DFT results

Formula & Symmetry & System & Method & Remark & Result \\
\hline
Zr4Ag3Pd5Sn4 & P-43m, No. 215 & - & r²SCAN & - & electronic DOS in a window of about ±0.4 eV centered on the Fermi energy 0.320 states/eV per atom \\
Pd5Zn2Si(100) & Pbam, No. 55 & t_film = 8.1 Å & r²SCAN & - & WF 4.5 eV \\
Au4InSn2 & Pbam, No. 55 & Mg_In, 1 out of 4 & r²SCAN & doubtful & electronic DOS in a window of about ±0.4 eV centered on the Fermi energy 0.287 states/eV per atom \\
TaRh3 & - & (111) film, about 11 Å thick & HSE06 & - & WF 4.8 eV \\